First-principles data

Within r2SCAN, an O atom (bonded to 2 In and 1 Ga; 3.31 Å from the defect) at an O vacancy holding one H (charge +1; as H on metal; the missing O was bonded to 2 Ga and 1 Zn; nearest metals Ga at 1.7 Å, Zn at 1.8 Å, Ga at 2.1 Å, Zn at 3.6 Å and In at 3.6 Å) in amorphous InGaZnO4 (cooled at 3 K/ps) (remark: such values missed their lab check; a learned potential made the glass; includes a lasting rearrangement of the glass) is found to have a NQCC C_Q for ¹⁷O of 3.52 MHz and a quadrupolar asymmetry parameter ηQ of 0.28.

Within PBEsol, the Ru adatom on pseudomorphic 2 ML Cu/Rh(111) (remark: the added element's arrangement is assumed) is found to have an adatom–Cu bond length (shortest) at the most stable site of 2.31 Å, an adatom z coordinate at its ground-state site, with the clean surface's topmost atom at z = 0 of 1.03 Å, a q_Bader at the most stable adsorption site of -0.08 e and an adatom local spin magnetic moment, magnitude, by Hirshfeld analysis at the energetically most favourable site of 1.49 Bohr magnetons.

Within r2SCAN, C_O-C_O in β-Ga2O3 (charge -2, at a 3-fold site of O, Ci but nearly C2h symmetry, atom: one of the defect's two C, with 1 C and 3 Ga as neighbours) is found to have an Einstein frequency along the stiffest axis (all other atoms fixed) of 787 1/cm, a single-atom vibrational frequency along the axis of intermediate stiffness with all other atoms frozen of 762 1/cm and a lowest vibrational wavenumber from the single-atom partial Hessian (all other atoms frozen) of 727 1/cm.

An O atom (bonded to 1 Si at 1.59 Å and 1 Ga at 1.78 Å with an angle of 125°; 1.0 Å into the amorphous SiO2 from the interface at the metal face (0001) of Al0.25Ga0.75N) in a stack of SiO2/Al0.25Ga0.75N (polar faces) was studied in r²SCAN ΔSCF on HSE06 geometries (remark: atoms' shifts narrowly missed their lab check; one small model of the interface), where its ΔBE(O 1s) vs. the amorphous SiO2 interior mean equals -1.55 eV.

Within transition-state theory on r²SCAN+rVV10, the reaction MoO2(acac)2 → MoO(acac)2* + O* (MoO2(acac)2 = bis(acetylacetonato)dioxomolybdenum) on clean W(110) (1.48 nm² cell, gas at 10 Pa) (remark: this method missed its lab check on sticking probabilities; a higher saddle may lie on the way; a structure isn't fully relaxed; other bonds change too; the adsorbed molecule has a nearly broken bond; the saddle may be that of another motion; with estimated vibrations) is found to have a log10(r_net / s⁻¹) per site at 150 °C, competing reactions neglected of 4.2, a log10(r_net / s⁻¹) per site at 250 °C, competing reactions neglected of 4.1, a log10(r_net / s⁻¹) per site at 350 °C, competing reactions neglected of 4.1 and a log10(r_net / s⁻¹) per site at 450 °C, competing reactions neglected of 4.0.

Within HSE06 on r²SCAN geometries, an O atom (bonded to 3 In and 1 Ga at 1.92 to 2.44 Å) in amorphous In-Ga-Zn oxide (In:Ga:Zn = 4:1:1) (defect-free, quenched sample 2) (remark: such values missed their lab check; a learned potential made the glass) is found to have a NQCC C_Q for ¹⁷O of -2.01 MHz.

Within r²SCAN+rVV10, NaCl-type Zn0.67Mg0.33O with Be substituting 16.7% of the cations (stress-free, one quasi-random Zn24Mg16Be8O48 cell) is found to have a cell volume divided by the number of cation sites of 18.63 Å^3.

Within r²SCAN+rVV10//rev-vdW-DF2, the reaction Ti(N(CH3)2)2Cl2* + Al* → Ti(N(CH3)2)2Cl* + AlCl* on Al-terminated Al3Ti(110) (remark: the same calculation in rev-vdW-DF2 missed its lab check; a lower path, on which other bonds change too, may exist) is found to have an energy barrier measured from the isolated adsorbed reactants of 0.99 eV.

Within optB88-vdW//rev-vdW-DF2, H loss from cyclo[C(CH2CH2)CH(O)CHCHCHCH]* to the surface, giving cyclo[C(CHCH2)CH(O)CHCHCHCH]* + H*, on Ru(10-15) (remark: the same calculation in rev-vdW-DF2 missed its lab check) is found to have an activation barrier relative to the adsorbed reactant of 0.50 eV.

the Σ19 (331)[1-10] symmetric tilt grain boundary in rock-salt TiN was studied in r²SCAN + Landauer transport (remark: this method missed its lab check on pure metals' clean boundaries; may not be converged), where its area-specific resistance equals 0.907 fΩ m², its ⟨R⟩, average electron reflection probability equals 53.8 % and its area-normalized Landauer conductance equals 0.5935 ×10¹⁵ S/m².

Al_Hf-N_O in monoclinic HfO2 (in its lowest form at each charge) was studied in HSE06 (remark: the supercell may bias an open shell's anisotropy; not checked against measurements), where its variation in defect formation energy with Fermi level at the top of the valence band, charge state +3, isotropic volume change of -1.5% equals 9 meV, its variation in defect formation energy with Fermi level at the top of the valence band, charge state +3, isotropic volume change of +1.5% equals -67 meV, its E_form(ε_biax = -2%) − E_form(ε_biax = 0), (001) plane, q = +3, EF = EV equals -13 meV, its E_form(ε_biax = +2%) − E_form(ε_biax = 0), (001) plane, q = +3, EF = EV equals -215 meV, its ΔE^f (q = +3, EF = Ev, σ ∥ [100], ε = -1%) equals -33 meV and its ΔE^f (q = +3, EF = Ev, σ ∥ [100], ε = +1%) equals 4 meV.

An ordered monolayer of the silanetriol C12H28O3Si (O-H* + R-Si(OH)3 → O-Si(OH)2R* + H2O, R = dodecyl) on α-quartz SiO2(0001) surface with a geminal silanol density of 9.7 nm⁻² (4.87 molecules per nm², 1 per cell) was studied in optB88-vdW on rev-vdW-DF2 geometries (remark: not checked against measurements; the silanes aren't cross-linked; includes a rearrangement of the surface), where its average reaction energy per adsorbate (uncoated surface and gas as reference, negative = favourable) equals -1.94 eV.

Within r²SCAN+rVV10, the reaction 1/2 S2(g) → S(surface) on initially bare Ir(111), after adsorbing 5.2 S per nm² (0.76 nm² cell) (remark: this method missed its lab check) is found to have a cumulative average reaction energy up to this coverage, starting from zero of -3.24 eV and a mean energy of reaction for raising the coverage from 3.9 per nm² to this value of -3.15 eV.

Within detailed balance with unit sticking on r²SCAN+rVV10//rev-vdW-DF2, adsorbed CH3I on Si-terminated tetragonal MoSi2(112) (remark: the same calculation in rev-vdW-DF2 missed its lab check on binding energies) is found to have a base-10 logarithm of the desorption rate constant in s⁻¹ at 200 °C of 9.2, a base-10 logarithm of the desorption rate constant in s⁻¹ at 300 °C of 10.1 and a base-10 logarithm of the desorption rate constant in s⁻¹ at 400 °C of 10.7.

Within transition-state theory on CCSD(T)//PBE0-D3(BJ), the gas-phase reaction GeI4 + H2O → GeI3(OH) + HI (remark: not checked against measurements; the barrier from the reactants' complex may be much higher) is found to have a lg(k′/s⁻¹) at 200 °C and 100 Pa coreactant partial pressure, pseudo-first-order of -9.2, a lg(k′/s⁻¹) at 300 °C and 100 Pa coreactant partial pressure, pseudo-first-order of -7.1 and a lg(k′/s⁻¹) at 400 °C and 100 Pa coreactant partial pressure, pseudo-first-order of -5.5.

Within PBEsol + Boltzmann transport with electron-phonon scattering, SrPb (Cmcm) (axes c < a < b) (remark: the same calculation in r2SCAN missed its lab check on Hall coefficients for a constant mean free path; so anisotropic that a polycrystal's value can lie far from the mean) is found to have an ordinary low-field Hall coefficient RH for B ∥ a at 295 K (negative for electrons) of -16.5 ×10⁻¹⁰ m³/C, an initial slope dρ_H/dB of the ordinary Hall resistivity for B ∥ b at 295 K (negative if electron-like) of 12.1 ×10⁻¹⁰ m³/C, a low-field ordinary Hall coefficient RH at 295 K for B ∥ c of 1.44 ×10⁻¹⁰ m³/C and an ordinary Hall effect (OHE) coefficient averaged over orientations at 295 K (weak field, negative for electrons) of -0.985 ×10⁻¹⁰ m³/C.